At the MACE-MPA-0 (machine-learned potential) level, Sc$_{2}$Nb$_{2}$Fe$_{2}$SiGe$_{3}$ in No. 8 shows an energy of formation of -0.59 eV per atom.
At the DFT (r2SCAN) level, InNbO$_{4}$ in No. 88 shows an energy of formation of -2.49 eV per atom.
According to DFT (r2SCAN), Y$_{3}$MnAl$_{3}$SiGe in No. 174 (remark: doubtful) has an energy of formation of -0.69 eV per atom.
At the hybrid DFT (HSE06) level, Pd5Zn2Al in I4/mmm (remark: doubtful: it includes the strain energy of another functional's geometry) shows an energy of formation of -0.76 eV per atom.
According to r2SCAN+SOC, Sc5GeSe5 in C2/m (remark: doubtful: it includes the strain energy of another functional's geometry) has an energy of formation of -1.80 eV per atom.
At the rVV10 level, WHfTe$_{3}$S in No. 8 shows an energy of formation of -0.42 eV per atom.
According to DFT (r2SCAN), V$_{2}$MoB$_{4}$ in No. 71 has an energy of formation of -0.71 eV per atom.
According to DFT-PBEsol, Na2PuCl6 in C2/m has an energy of formation of -1.79 eV per atom.
At the DFT (r2SCAN) level, MgYRh$_{4}$Sb$_{2}$ in No. 166 shows an energy of formation of -0.68 eV per atom.
At the DFT (r2SCAN) level, CoAuSn$_{6}$ in No. 148 shows an energy of formation of 0.11 eV per atom.
At the PET-OMat-S (machine-learned potential) level, CsAgRuBr$_{3}$Cl$_{3}$ in No. 1 shows an energy of formation of -0.91 eV per atom.
At the DFT-PBEsol level, NbRh in No. 11 shows an energy of formation of -0.42 eV per atom.
According to DFT (r2SCAN), BaSrW$_{2}$O$_{8}$ in No. 82 has an energy of formation of -2.87 eV per atom.
According to DFT (r2SCAN), Y3TaO7 in C2221 has an energy of formation of -3.77 eV per atom.
At the hybrid DFT (HSE06) level, Ca$_{2}$Pt$_{2}$In in No. 15 shows an energy of formation of -0.97 eV per atom.
At the DFT (LDA) level, Zn$_{3}$Al$_{5}$ in No. 166 shows an energy of formation of 0.03 eV per atom.
At the DFT-PBEsol level, Y$_{2}$Sc$_{3}$ in No. 139 shows an energy of formation of 0.06 eV per atom.
According to DFT-PBEsol, SrRuPb$_{2}$O$_{6}$ in No. 14 has an energy of formation of -1.46 eV per atom.
According to vdW-DF2, TiAu$_{2}$ in No. 139 (remark: doubtful: it includes the strain energy of another functional's geometry) has an energy of formation of -0.22 eV per atom.
According to r2SCAN+SOC, LaCu$_{2}$GaSn in No. 129 has an energy of formation of -0.51 eV per atom.
At the hybrid DFT (HSE06) level, NaScS$_{2}$ in No. 166 shows an energy of formation of -1.96 eV per atom.
According to PET-OMat-S (machine-learned potential), Cd$_{2}$HgS$_{3}$ in No. 36 has an energy of formation of -0.47 eV per atom.
At the hybrid DFT (HSE06) level, Ti$_{3}$Pd$_{4}$ in No. 139 (remark: doubtful: it includes the strain energy of another functional's geometry) shows an energy of formation of -0.68 eV per atom.
At the PET-OMat-S (machine-learned potential) level, Hf$_{5}$Bi$_{4}$ in No. 87 shows an energy of formation of -0.14 eV per atom.
At the DFT (r2SCAN) level, SnGe$_{5}$Se$_{3}$Te$_{3}$ in No. 8 shows an energy of formation of -0.13 eV per atom.
According to hybrid DFT (HSE06), CsNa$_{2}$TaSe$_{4}$ in No. 121 has an energy of formation of -1.18 eV per atom.
According to PET-OMat-S (machine-learned potential), cubic Cs₂UI₆ in Fm3̄m has an energy of formation of -1.37 eV per atom.
According to PET-OMat-S (machine-learned potential), Mg$_{2}$ZnCdTeSe$_{3}$ in No. 8 has an energy of formation of -0.85 eV per atom.
At the rVV10 level, a freestanding sheet of Zr$_{2}$TaS$_{6}$ in No. 12 (1 layer) shows an energy of formation of -1.40 eV per atom.
At the MACE-MPA-0 (machine-learned potential) level, Ba$_{6}$ZnHg$_{2}$In$_{3}$ in No. 71 shows an energy of formation of -0.41 eV per atom.
According to MACE-MPA-0 (machine-learned potential), Bi$_{2}$O$_{2}$BrI in No. 99 (remark: doubtful: it includes the strain energy of another functional's geometry) has an energy of formation of -1.22 eV per atom.
At the MACE-MPA-0 (machine-learned potential) level, TaRh$_{3}$ in No. 194 shows an energy of formation of -0.57 eV per atom.